Calculated properties

Formula & Space group & Case & Functional & Remark & Result \\
\hline
Ba$_{4}$ScZr$_{2}$TaO$_{12}$ & I4/mmm & - & HSE06 & - & calculated VBM–CBM gap 4.59 eV \\
Mo$_{4}$MnSiB$_{2}$ & I4/mcm & - & r2SCAN & - & shear modulus 149 GPa; Young's modulus of elasticity 377 GPa \\
Ta2TeO8 & P21/c & neutral O vacancy, O-rich & r2SCAN & - & formation energy E$_{f}$ 2.52 eV \\
CsRb$_{11}$(OCN)$_{12}$ & C2 & - & r2SCANh & - & E$_{f}$ -1.07 eV atom⁻¹ \\
ordered CaTe$_{0.5}$Se$_{0.5}$ & Fd$\bar{3}$m & - & r2SCAN+rVV10 & - & D$_{calc}$ 4.14 g/cc; decomposition energy (negative if stable) 21 meV atom⁻¹; atomization energy per atom 4.52 eV atom⁻¹ \\
TiTa$_{2}$Fe$_{2}$CoAs$_{3}$(132) & Imm2 & no spin & r2SCAN & may be polar & surface formation energy 2.35 J/m^2 \\
MoSi2-type Zr$_{2}$Pd & I4/mmm & - & r2SCAN & - & bulk modulus 130 GPa \\
Pd$_{5}$Si$_{2}$ & C2/c & - & r2SCAN & - & elongation of the equilibrium crystal habit 1.08; Wulff shape flatness 1.02; surface area fraction of the dominant form on the equilibrium crystal shape 17 %; Wulff-averaged surface energy 1.46 J/m^2; formation energy of a 5 nm nanoparticle -0.433 eV atom⁻¹; ECS sphericity 0.96 \\